Calculated properties

| Compound | Symmetry | Functional | Remark | Result |
|---|---|---|---|---|
| In2Ga2TeSeS2 | Cm | PET-OMat-S+D3(BJ) (machine-learned potential) | - | bulk elastic modulus 29 GPa |
| Hg4SnSe3Te2 | R3m | TPSS | doubtful: it includes the strain energy of another functional's geometry | enthalpy of formation -0.15 eV/atom |